First-principles data

Within MS1, YBiV2O8 in No. 119 is found to have a BiVO4–YVO4 mixing energy (I41/amd endmembers as reference) of 4.14 meV per atom.